Simulation summary

r2SCAN+U gives MoHfO4 (space group C2/m, No. 12) a calculated direct band gap of 1.57 eV and a bandgap calculated with spin–orbit coupling (SOC) of 1.54 eV.
HSE06 predicts that cubic Mg2Si has a calculated direct band gap of 2.54 eV. In the lab, it shows a smallest direct gap of 2.17 eV.